Task: estimate the WC result for CoGeNiSi (P4mm, #99) (remark: doubtful).
Answer: density of electronic states g(E) within roughly 0.2 eV on either side of the Fermi level 0.497 states/eV per atom

Task: estimate the DFT (r2SCAN) result for HfSi$_2$W (Pmmm, #47) (under an applied pressure of 3 GPa).
Answer: density of electronic states g(E) within roughly 0.2 eV on either side of the Fermi level 0.497 states/eV per atom and average electron speed at the Fermi level 5.720 10⁵ m/s